Task: estimate the r2SCAN on r2SCAN+rVV10 geometries result for a surface Cu atom (bonded to 9 Cu, and to C of the adsorbate; 0.2 Å above the adsorbate-free surface's top heavy atom) beside the adsorbed product of the step Cu(acac)2 → Cu(acac)* + acac* on pristine Cu(111) (coverage 1.14 per nm²) (remark: the product may have lower forms).
Answer: Bader charge of Cu (ground state) 0.11 e and Bader charge of Cu (with the core hole, counting its charge) 0.60 e